Simulation summary

According to r²SCAN+SOC, AlSnFe in I4mm has a density of states within about 0.2 eV of the Fermi level of 0.165 states/eV per atom, a largest spin moment on one atom of 1.384 μB and a largest orbital moment on one atom, in size of 0.031 μB.
According to DFT (PBEsol), Al₄Pt₉Pd₃ in Amm2 has a volume of 14.5 Å³ per atom.
At the DFT (PBEsol) level, HgCd₂Mg₂Te₅ in Cm (+2% isotropic strain within the (001) plane) shows a volume of 34.5 Å³ per atom.
According to DFT (PBEsol), PbPt₂Si₂ in P6₃/mmc has a volume of 18.3 Å³ per atom.